Cs3RbSe2 (P-4m2) / PBEsol+D3(BJ) (remark: doubtful: it includes the strain energy of another functional's geometry) / formation enthalpy: -1.1 eV/atom